Calculations on rhombohedral Cu₃Zr₂F₁₇ in R3̄m, No. 166 with r2SCAN yield a net magnetic moment of 0.00 μB/atom. Calculations on K2HfIrO6 in Fmmm with r2SCAN yield a net magnetic moment of 0.00 μB/atom. Calculations on monoclinic Na₃Ti₄O₉ in C2/m, No. 12 with r2SCAN yield a net magnetic moment of 0.00 μB/atom. Calculations on orthorhombic KH₂PO₄ in Fdd2, No. 43 with r2SCAN+rVV10 yield a net magnetic moment of 0.00 μB/atom. Calculations on rhombohedral Zr₂TiI₆ in R3̄m, No. 166 with r2SCAN+rVV10 yield a net magnetic moment of 0.00 μB/atom. With r2SCAN+rVV10, we obtain for tetragonal Cs₂AgBr₄ in P4/mmm, No. 123 a net magnetic moment of 0.00 μB/atom. With r2SCAN, we obtain for Tl8V2O9 in R-3m a net magnetic moment of 0.00 μB/atom. Calculations on tetragonal GdPt₂Ge₂ in I4/mmm, No. 139 with r2SCAN yield a net magnetic moment of 0.00 μB/atom. With r2SCAN, we obtain for tetragonal Sr₂TiVO₆ in P4/mmm, No. 123 a net magnetic moment of 0.00 μB/atom. With r2SCAN, we obtain for triclinic Na₃Pu₂F₁₂ in P1, No. 1 (remark: the magnetic order is undecided) a net magnetic moment of 0.41 μB/atom. Calculations on monoclinic Rb₃TlO₃ in C2/m, No. 12 with r2SCAN+rVV10 yield a net magnetic moment of 0.00 μB/atom. Calculations on MgInGaTe4 in I-4 with r2SCAN+rVV10 yield a net magnetic moment of 0.00 μB/atom.